* LaAgO (P4/nmm), (100) surface, t_film = 6.0 Å: hybrid DFT (HSE06) conduction band minimum below the vacuum level 2.0 eV